Q: What does HSE06 (partly with r2SCAN force constants) + T-matrix and Boltzmann transport give for beryllium replacing aluminum (BeAl) in aluminium nitride (charge -1, no free-carrier scattering, 1e20 defects/cm³) (remark: the same calculation in r2SCAN missed its lab check on dopants that give free carriers)?
A: The average phonon-defect scattering rate at 2 THz due to the mass difference only is 0.049 ns⁻¹, the average phonon-defect scattering rate at 3 THz due to the mass difference only is 0.24 ns⁻¹, the average phonon-defect scattering rate at 4 THz due to the mass difference only is 0.73 ns⁻¹, the average phonon-defect scattering rate at 6 THz due to the mass difference only is 3.6 ns⁻¹, the average phonon-defect scattering rate at 8 THz due to the mass difference only is 20 ns⁻¹ and the average phonon-defect scattering rate at 12 THz due to the mass difference only is 73 ns⁻¹.

Task: estimate the PBEsol (partly with r2SCAN force constants) + T-matrix and Boltzmann transport result for fluorine replacing arsenic (FAs) in aluminium arsenide (charge +2, F relaxed off the site, no free-carrier scattering, 1e20 defects/cm³) (remark: the same calculation in r2SCAN missed its lab check on dopants that give free carriers).
Answer: average phonon-defect scattering rate at 0.5 THz due to the mass difference only 0.011 ns⁻¹, average phonon-defect scattering rate at 1 THz due to the mass difference only 0.18 ns⁻¹, average phonon-defect scattering rate at 1.5 THz due to the mass difference only 0.97 ns⁻¹, average phonon-defect scattering rate at 2 THz due to the mass difference only 4.0 ns⁻¹, average phonon-defect scattering rate at 3 THz due to the mass difference only 34 ns⁻¹ and average phonon-defect scattering rate at 4 THz due to the mass difference only 81 ns⁻¹

Task: estimate the r2SCAN + T-matrix and Boltzmann transport result for Zn on C's site in 4H-SiC in P63mc (4H polytype, hexagonal (h) C site, charge -1, 1 unpaired electron, no free-carrier scattering, 1e20 defects/cm³) (remark: this method missed its lab check on dopants that give free carriers; leaves out scattering by the defect's spin or reorientation; rough, as its electronic state depends on the k-points).
Answer: average phonon-defect scattering rate at 2 THz due to the mass difference only 0.29 ns⁻¹, average phonon-defect scattering rate at 3 THz due to the mass difference only 1.8 ns⁻¹, average phonon-defect scattering rate at 4 THz due to the mass difference only 7.8 ns⁻¹, average phonon-defect scattering rate at 6 THz due to the mass difference only 120 ns⁻¹, average phonon-defect scattering rate at 8 THz due to the mass difference only 120 ns⁻¹ and average phonon-defect scattering rate at 12 THz due to the mass difference only 57 ns⁻¹

Task: estimate the r2SCAN + T-matrix and Boltzmann transport result for selenium replacing nitrogen (SeN) in gallium mononitride (charge +1, no free-carrier scattering, 1e20 defects/cm³) (remark: this method missed its lab check on dopants that give free carriers).
Answer: average phonon-defect scattering rate at 1 THz due to the mass difference only 0.040 ns⁻¹, average phonon-defect scattering rate at 1.5 THz due to the mass difference only 0.22 ns⁻¹, average phonon-defect scattering rate at 2 THz due to the mass difference only 0.76 ns⁻¹, average phonon-defect scattering rate at 3 THz due to the mass difference only 5.6 ns⁻¹, average phonon-defect scattering rate at 4 THz due to the mass difference only 29 ns⁻¹ and average phonon-defect scattering rate at 6 THz due to the mass difference only 13 ns⁻¹

Task: estimate the r2SCAN + T-matrix and Boltzmann transport result for indium replacing gallium (InGa) in alpha-gallium sesquioxide in R3̄c (neutral, 1e20 defects/cm³) (remark: this method missed its lab check).
Answer: average phonon-defect scattering rate at 1.5 THz due to the mass difference only 0.12 ns⁻¹, average phonon-defect scattering rate at 2 THz due to the mass difference only 0.47 ns⁻¹, average phonon-defect scattering rate at 3 THz due to the mass difference only 5.4 ns⁻¹, average phonon-defect scattering rate at 4 THz due to the mass difference only 27 ns⁻¹, average phonon-defect scattering rate at 6 THz due to the mass difference only 20 ns⁻¹ and average phonon-defect scattering rate at 8 THz due to the mass difference only 21 ns⁻¹

Q: What does r2SCAN + T-matrix and Boltzmann transport give for nickel replacing boron (NiB) in boron nitride in F4̄3m (neutral, 3 unpaired electrons, 1e20 defects/cm³) (remark: this method missed its lab check; leaves out scattering by the defect's spin or reorientation)?
A: The average phonon-defect scattering rate at 3 THz due to the mass difference only is 0.39 ns⁻¹, the average phonon-defect scattering rate at 4 THz due to the mass difference only is 1.5 ns⁻¹, the average phonon-defect scattering rate at 6 THz due to the mass difference only is 14 ns⁻¹, the average phonon-defect scattering rate at 8 THz due to the mass difference only is 150 ns⁻¹, the average phonon-defect scattering rate at 12 THz due to the mass difference only is 140 ns⁻¹ and the average phonon-defect scattering rate at 16 THz due to the mass difference only is 68 ns⁻¹.

Task: estimate the PBEsol (partly with r2SCAN force constants) + T-matrix and Boltzmann transport result for copper replacing indium (CuIn) in bixbyite diindium trioxide in Ia3̄ (S6-symmetric In site, neutral, 2 unpaired electrons, 1e20 defects/cm³) (remark: the same calculation in r2SCAN missed its lab check; leaves out scattering by the defect's spin or reorientation).
Answer: average phonon-defect scattering rate at 0.5 THz due to the mass difference only 0.0034 ns⁻¹, average phonon-defect scattering rate at 1 THz due to the mass difference only 0.052 ns⁻¹, average phonon-defect scattering rate at 1.5 THz due to the mass difference only 0.27 ns⁻¹, average phonon-defect scattering rate at 2 THz due to the mass difference only 0.94 ns⁻¹, average phonon-defect scattering rate at 3 THz due to the mass difference only 9.4 ns⁻¹ and average phonon-defect scattering rate at 4 THz due to the mass difference only 20 ns⁻¹

Task: estimate the PBEsol (partly with r2SCAN force constants) + T-matrix and Boltzmann transport result for Te on C's site in C in Fd-3m (charge -1, 1 unpaired electron, Te relaxed off the site, no free-carrier scattering, 1e20 defects/cm³) (remark: the same calculation in r2SCAN missed its lab check on dopants that give free carriers; leaves out scattering by the defect's spin or reorientation; from a small supercell, whose images affect the defect strongly).
Answer: average phonon-defect scattering rate at 4 THz due to the mass difference only 8.4 ns⁻¹, average phonon-defect scattering rate at 6 THz due to the mass difference only 210 ns⁻¹, average phonon-defect scattering rate at 8 THz due to the mass difference only 690 ns⁻¹, average phonon-defect scattering rate at 12 THz due to the mass difference only 92 ns⁻¹, average phonon-defect scattering rate at 16 THz due to the mass difference only 58 ns⁻¹ and average phonon-defect scattering rate at 24 THz due to the mass difference only 80 ns⁻¹

Q: What does PBEsol (partly with r2SCAN force constants) + T-matrix and Boltzmann transport give for silicon replacing hafnium (SiHf) in monoclinic hafnium(IV) oxide (neutral, Si relaxed off the site, 1e20 defects/cm³) (remark: the same calculation in r2SCAN missed its lab check; the host's anharmonic force constants fit less well than usual; rough, as an atom is too loosely held to be harmonic)?
A: The average phonon-defect scattering rate at 1.5 THz due to the mass difference only is 0.75 ns⁻¹, the average phonon-defect scattering rate at 2 THz due to the mass difference only is 2.3 ns⁻¹, the average phonon-defect scattering rate at 3 THz due to the mass difference only is 12 ns⁻¹, the average phonon-defect scattering rate at 4 THz due to the mass difference only is 38 ns⁻¹, the average phonon-defect scattering rate at 6 THz due to the mass difference only is 51 ns⁻¹ and the average phonon-defect scattering rate at 8 THz due to the mass difference only is 20 ns⁻¹.

Q: What does HSE06 (partly with r2SCAN force constants) + T-matrix and Boltzmann transport give for Se on O's site in ZnInGaO4 in R3m (ordered model, (1 Ga + 3 Zn)-coordinated O site, neutral, 1e20 defects/cm³) (remark: the same calculation in r2SCAN missed its lab check; the real, disordered material conducts heat much less well)?
A: The average phonon-defect scattering rate at 0.5 THz due to the mass difference only is 0.0045 ns⁻¹, the average phonon-defect scattering rate at 1 THz due to the mass difference only is 0.076 ns⁻¹, the average phonon-defect scattering rate at 1.5 THz due to the mass difference only is 0.43 ns⁻¹, the average phonon-defect scattering rate at 2 THz due to the mass difference only is 1.7 ns⁻¹, the average phonon-defect scattering rate at 3 THz due to the mass difference only is 10 ns⁻¹ and the average phonon-defect scattering rate at 4 THz due to the mass difference only is 26 ns⁻¹.

Task: estimate the HSE06 (partly with r2SCAN force constants) + T-matrix and Boltzmann transport result for carbon replacing oxygen (CO) in zinc monoxide (neutral, 2 unpaired electrons, 1e20 defects/cm³) (remark: the same calculation in r2SCAN missed its lab check; leaves out scattering by the defect's spin or reorientation; the change in the bonds probably reaches beyond the atoms calculated; from a small supercell, whose images affect the defect strongly).
Answer: average phonon-defect scattering rate at 1.5 THz due to the mass difference only 0.0025 ns⁻¹, average phonon-defect scattering rate at 2 THz due to the mass difference only 0.0075 ns⁻¹, average phonon-defect scattering rate at 3 THz due to the mass difference only 0.056 ns⁻¹ and average phonon-defect scattering rate at 4 THz due to the mass difference only 0.062 ns⁻¹

Task: estimate the HSE06 (partly with r2SCAN force constants) + T-matrix and Boltzmann transport result for gold replacing magnesium (AuMg) in magnesium monoxide (charge +1, 2 unpaired electrons, no free-carrier scattering, 1e20 defects/cm³) (remark: the same calculation in r2SCAN missed its lab check on dopants that give free carriers; leaves out scattering by the defect's spin or reorientation).
Answer: average phonon-defect scattering rate at 2 THz due to the mass difference only 13 ns⁻¹, average phonon-defect scattering rate at 3 THz due to the mass difference only 570 ns⁻¹, average phonon-defect scattering rate at 4 THz due to the mass difference only 170 ns⁻¹, average phonon-defect scattering rate at 6 THz due to the mass difference only 46 ns⁻¹, average phonon-defect scattering rate at 8 THz due to the mass difference only 26 ns⁻¹ and average phonon-defect scattering rate at 12 THz due to the mass difference only 22 ns⁻¹

Task: estimate the r2SCAN + T-matrix and Boltzmann transport result for calcium replacing gallium (CaGa) in gallium monoarsenide (charge -1, no free-carrier scattering, 1e20 defects/cm³) (remark: this method missed its lab check on dopants that give free carriers).
Answer: average phonon-defect scattering rate at 0.5 THz due to the mass difference only 0.0020 ns⁻¹, average phonon-defect scattering rate at 1 THz due to the mass difference only 0.036 ns⁻¹, average phonon-defect scattering rate at 1.5 THz due to the mass difference only 0.25 ns⁻¹, average phonon-defect scattering rate at 2 THz due to the mass difference only 1.7 ns⁻¹, average phonon-defect scattering rate at 3 THz due to the mass difference only 10 ns⁻¹ and average phonon-defect scattering rate at 4 THz due to the mass difference only 1.8 ns⁻¹

Task: estimate the HSE06 (partly with r2SCAN force constants) + T-matrix and Boltzmann transport result for fluorine replacing phosphorus (FP) in cubic aluminum monophosphide (neutral, F relaxed off the site, like an interstitial beside a vacancy, 1e20 defects/cm³) (remark: the same calculation in r2SCAN missed its lab check).
Answer: average phonon-defect scattering rate at 1 THz due to the mass difference only 0.0065 ns⁻¹, average phonon-defect scattering rate at 1.5 THz due to the mass difference only 0.035 ns⁻¹, average phonon-defect scattering rate at 2 THz due to the mass difference only 0.12 ns⁻¹, average phonon-defect scattering rate at 3 THz due to the mass difference only 0.84 ns⁻¹, average phonon-defect scattering rate at 4 THz due to the mass difference only 4.1 ns⁻¹ and average phonon-defect scattering rate at 6 THz due to the mass difference only 9.4 ns⁻¹

Task: estimate the r2SCAN + T-matrix and Boltzmann transport result for oxygen replacing phosphorus (OP) in indium monophosphide (charge +1, no free-carrier scattering, 1e20 defects/cm³) (remark: this method missed its lab check on dopants that give free carriers; the change in the bonds probably reaches beyond the atoms calculated).
Answer: average phonon-defect scattering rate at 0.5 THz due to the mass difference only 0.00085 ns⁻¹, average phonon-defect scattering rate at 1 THz due to the mass difference only 0.017 ns⁻¹, average phonon-defect scattering rate at 1.5 THz due to the mass difference only 0.14 ns⁻¹, average phonon-defect scattering rate at 2 THz due to the mass difference only 0.73 ns⁻¹ and average phonon-defect scattering rate at 3 THz due to the mass difference only 0.56 ns⁻¹

Q: What does PBEsol (partly with r2SCAN force constants) + T-matrix and Boltzmann transport give for titanium replacing silicon (TiSi) in beta-trisilicon tetranitride in P6₃/m (neutral, 1e20 defects/cm³) (remark: the same calculation in r2SCAN missed its lab check; this method makes the pure crystal's conductivity far too high)?
A: The average phonon-defect scattering rate at 2 THz due to the mass difference only is 0.083 ns⁻¹, the average phonon-defect scattering rate at 3 THz due to the mass difference only is 0.56 ns⁻¹, the average phonon-defect scattering rate at 4 THz due to the mass difference only is 1.5 ns⁻¹, the average phonon-defect scattering rate at 6 THz due to the mass difference only is 14 ns⁻¹, the average phonon-defect scattering rate at 8 THz due to the mass difference only is 23 ns⁻¹ and the average phonon-defect scattering rate at 12 THz due to the mass difference only is 23 ns⁻¹.

Task: estimate the PBEsol (partly with r2SCAN force constants) + T-matrix and Boltzmann transport result for V on Si's site in zinc-blende GeSi in F-43m (ordered model, charge -1, 2 unpaired electrons, no free-carrier scattering, 1e20 defects/cm³) (remark: the same calculation in r2SCAN missed its lab check on dopants that give free carriers; leaves out scattering by the defect's spin or reorientation; from a small supercell, whose images affect the defect strongly; the real, disordered material conducts heat much less well).
Answer: average phonon-defect scattering rate at 0.5 THz due to the mass difference only 0.0012 ns⁻¹, average phonon-defect scattering rate at 1 THz due to the mass difference only 0.022 ns⁻¹, average phonon-defect scattering rate at 1.5 THz due to the mass difference only 0.14 ns⁻¹, average phonon-defect scattering rate at 2 THz due to the mass difference only 0.93 ns⁻¹, average phonon-defect scattering rate at 3 THz due to the mass difference only 6.2 ns⁻¹ and average phonon-defect scattering rate at 4 THz due to the mass difference only 3.8 ns⁻¹

Q: What does r2SCAN + T-matrix and Boltzmann transport give for substitutional rhodium (RhSi) in elemental silicon (charge +1, no free-carrier scattering, 1e20 defects/cm³) (remark: this method missed its lab check on dopants that give free carriers)?
A: The average phonon-defect scattering rate at 1 THz due to the mass difference only is 0.22 ns⁻¹, the average phonon-defect scattering rate at 1.5 THz due to the mass difference only is 1.4 ns⁻¹, the average phonon-defect scattering rate at 2 THz due to the mass difference only is 7.0 ns⁻¹, the average phonon-defect scattering rate at 3 THz due to the mass difference only is 210 ns⁻¹, the average phonon-defect scattering rate at 4 THz due to the mass difference only is 93 ns⁻¹ and the average phonon-defect scattering rate at 6 THz due to the mass difference only is 55 ns⁻¹.

Task: estimate the HSE06 (partly with r2SCAN force constants) + T-matrix and Boltzmann transport result for indium replacing zirconium (InZr) in monoclinic zirconium(IV) oxide in P2₁/c (charge -1, no free-carrier scattering, 1e20 defects/cm³) (remark: the same calculation in r2SCAN missed its lab check on dopants that give free carriers; the host's anharmonic force constants fit less well than usual).
Answer: average phonon-defect scattering rate at 1.5 THz due to the mass difference only 0.035 ns⁻¹, average phonon-defect scattering rate at 2 THz due to the mass difference only 0.13 ns⁻¹, average phonon-defect scattering rate at 3 THz due to the mass difference only 1.1 ns⁻¹, average phonon-defect scattering rate at 4 THz due to the mass difference only 4.5 ns⁻¹, average phonon-defect scattering rate at 6 THz due to the mass difference only 6.0 ns⁻¹ and average phonon-defect scattering rate at 8 THz due to the mass difference only 5.0 ns⁻¹

Q: What does PBEsol (partly with r2SCAN force constants) + T-matrix and Boltzmann transport give for hafnium replacing tin (HfSn) in rutile tin(IV) oxide in P4₂/mnm (neutral, 1e20 defects/cm³) (remark: the same calculation in r2SCAN missed its lab check)?
A: The average phonon-defect scattering rate at 1.5 THz due to the mass difference only is 0.32 ns⁻¹, the average phonon-defect scattering rate at 2 THz due to the mass difference only is 1.6 ns⁻¹, the average phonon-defect scattering rate at 3 THz due to the mass difference only is 20 ns⁻¹, the average phonon-defect scattering rate at 4 THz due to the mass difference only is 12 ns⁻¹, the average phonon-defect scattering rate at 6 THz due to the mass difference only is 7.7 ns⁻¹ and the average phonon-defect scattering rate at 8 THz due to the mass difference only is 14 ns⁻¹.